We ran DFT-r2SCAN on Nb8Ru (I4/mmm) and found that its spectral extent of optical hyperbolicity is 0.00 eV and its interband ε_2 averaged over 800–2500 nm is 49.
When ZnAg3F6 (P21/c, monoclinic) is calculated with DFT-r2SCAN, the conduction-band density-of-states effective mass is 17 m_e, the effective density of states for electrons at T = 300 K is 1.7e+21 cm⁻³, the CB1–CB2 separation within the CBM spin channel is 0.00 eV, the hole effective mass m_p* is 35 m_e, the hole DOS mass m_dh is 22 m_e and the VB effective density of states at 300 K is 2.5e+21 cm⁻³.
We ran DFT-HSE06 on cesium monosilicide (P-43n, cubic) and found that its theoretical E_gap is 2.1 eV.
We ran r²SCAN+rVV10 on Sn3MnTe4 (Cmmm, orthorhombic) and found that its formation energy is -0.3 eV per atom.
When ZnInMoF6 (P312) is calculated with DFT-HSE06, the theoretical minimum direct energy gap is 4.05 eV.
When LaIr2Si (Cmcm) is calculated with DFT-r2SCAN, the average atomic basin volume of lanthanum from Bader analysis is 19.6 Å3, the average atomic basin volume of iridium from Bader analysis is 23.1 Å3 and the average atomic basin volume of silicon from Bader analysis is 10.2 Å3.
When Zn2Ni3La (P6/mmm, hexagonal) is calculated with DFT-r2SCAN, the number of 5d electrons per lanthanum atom in filled states is 2.6, the DOS-weighted average of E − E_F over occupied La 5d states is -2.82 eV, the number of 4f electrons per lanthanum atom in filled states is 0.2, the DOS-weighted average of E − E_F over occupied La 4f states is -1.83 eV, the number of 3d electrons per nickel atom in filled states is 9.0 and the DOS-weighted average of E − E_F over occupied Ni 3d states is -1.78 eV.
We ran DFT-r2SCAN on Au2Pd3Ti4 (C2/m, monoclinic) and found that its orbital-resolved DOS at E_F for Ti 3d (eV⁻¹ per Ti atom) is 1.00, its orbital-resolved DOS at E_F for Pd 4d (eV⁻¹ per Pd atom) is 0.19 and its orbital-resolved DOS at E_F for Au 5d (eV⁻¹ per Au atom) is 0.11.
We ran r²SCAN+rVV10 on AgCu2I4 (P-42m) and found that its Cu–I nearest-neighbor distance is 2.58 Å and its Ag–I nearest-neighbor distance is 2.76 Å.
When HfZrPt2Cu2In2 (P-4m2) is calculated with DFT-r2SCAN, the shear elastic modulus is 39.1 GPa, the E-modulus is 109 GPa, the Poisson's ratio ν is 0.39, the D_calc is 12.3 g cm⁻³, the bulk modulus under hydrostatic loading is 159 GPa and the Ranganathan–Ostoja-Starzewski anisotropy index is 3.9.
When SnNi6Te2 (I4mm, tetragonal) is calculated with DFT-r2SCAN, the V_zz at the Sn nucleus is -2.81 ×10²¹ V/m² and the EFG asymmetry (Sn) is 0.00.
When ScPt2Si3 (C2/m) is calculated with DFT-r2SCAN, the atomic volume is 16 Å3/atom.
When Ca5Mg4Zn (P4/mmm) is calculated with DFT-r2SCAN, the interband contribution to ε_2 at 3 eV is 5.3 and the interband contribution to ε_2 at 5 eV is 2.2.
When Be4B6O12S (I-43m) is calculated with DFT-r2SCAN, the B–O nearest-neighbor distance is 1.47 Å, the Be–O nearest-neighbor distance is 1.64 Å and the Be–S nearest-neighbor distance is 2.18 Å.
We ran r²SCAN shifted to the HSE06 gap+SOC on Fr2UO2S2 (C2/m) and found that its RI at 589 nm (vibration direction 18° from a) is 2.00, its n (λ = 589 nm, E at 11° to c) is 2.16 and its refractive index at 589 nm for light polarized along b is 2.48.
When SiPF (P3m1) is calculated with r²SCAN+rVV10, the slope of E_g versus pressure is -23.1 meV/GPa, the theoretical V(dE_g/dV) is 0.48 eV, the theoretical rate of change of the minimum vertical gap with the natural logarithm of volume is -0.17 eV and the bulk modulus under hydrostatic loading is 20.8 GPa.